Task: estimate the r2SCAN+rVV10 result for TlRb$_4$Br$_5$ [I4/m, tetragonal].
Answer: electron band mass 0.63 m_0

Q: What does r2SCAN+U give for V$_2$ZnO$_4$ [Cm, monoclinic]?
A: The electron band mass is 21.00 m_0.

Q: What does r2SCAN+rVV10 give for C$_3$H$_7$N$_2$NaO$_5$ [P2$_1$2$_1$2$_1$, orthorhombic]?
A: The electron band mass is 5.70 m_0.

Task: estimate the r2SCAN+U+rVV10 result for PdFeBr$_5$ [C2/c, monoclinic].
Answer: electron band mass 1.10 m_0